tetragonal Rh₂V (I4/mmm, no. 139); HSE06; calculated band gap E_g 0.00 eV
SnGe4Si7 (Cm), -1% biaxial strain in the (010) plane; HSE06@PBE; calculated lowest direct band-gap energy E_dir 0.708 eV
orthorhombic Fe₆MoTi₅ (Immm, no. 71); PBEsol+DMFT; long-time d-shell moment in the paramagnet (maximum over sites) 0.463 μ_B; maximum instantaneous local moment of a d shell 1.772 μ_B; quasiparticle mass renormalisation 1.506
monoclinic PbTl₂HgBr₄ (C2/m, no. 12); WC; directionally averaged hole effective mass (harmonic mean) 0.482 mₑ
LiNCO (Cmcm); HSE06+D3; calculated lowest direct band-gap energy E_dir 7.035 eV
B5NPAs3 (Imm2); GFN1-xTB (tight binding) (remark: without LO-TO splitting); highest phonon wavenumber at q = 0 (without LO–TO splitting) 827 cm^-1
orthorhombic V₂SrO₅ (Pmmn, no. 59); HISS (remark: doubtful); directionally averaged hole effective mass (harmonic mean) 5.555 mₑ
orthorhombic NiScNO (Pmmm, no. 47); HSE06 (remark: doubtful: it includes the strain energy of another functional's geometry); formation energy -1.86 eV atom⁻¹
tetragonal FeRb₂F₅ (P4/mmm, no. 123); HSE06; largest local spin magnetic moment μ_spin 4.315 μ_B [lab value: FeRb2F5 (Pnma): ordered moment 3.4 μB (for Fe, extrapolated to low temperature, non-collinear, neutron diffraction)]
trigonal ordered Mg₀.₃₇₅Hg₀.₁₂₅Zn₀.₅Te (P3m1, no. 156); PBEsol; directionally averaged hole effective mass (harmonic mean) 0.248 mₑ
Fe4Co6Pd5Pt (P-1); SevenNet-l3i5 (machine-learned potential) (remark: without LO-TO splitting); highest phonon wavenumber at q = 0 (without LO–TO splitting) 278 cm^-1
ZnIn3AsTe4 (P1), P1 order with 50% unlike pairs; r²SCAN; average volume per atom 33.0 A^3/atom